Simulation summary

We ran optB88-vdW//r²SCAN+rVV10 on the reaction MoOCl4 → MoOCl3* + Cl* on germanium (100) surface, 2×1 dimer reconstruction, with one hydrogen atom on each dimer atom (1.28 nm² supercell) (remark: r2SCAN+rVV10 missed its lab check on barriers; an electron probably moves on adsorption; the saddle may be that of another motion) and found that its activation energy E_a referenced to the adsorbed state is 0.86 eV. We ran optB88-vdW//r²SCAN+rVV10 on the reaction MoCl5 → MoCl5* (between the inhibitors) at a full inhibitor layer of butylphosphonic acid (bound by BuPO3H2 → PC4H10O3* + ½ H2; 5.4 per nm²), less one molecule per cell, on bare Co(0001) (1.47 nm² cell) (remark: not checked against measurements; the adsorbed precursor is ionized, so this holds only at about one per cell; the inhibitors move aside, over an unknown barrier; the top may be a constrained point on the way into the layer) and found that its activation energy E_a referenced to the adsorbed state is 1.43 eV.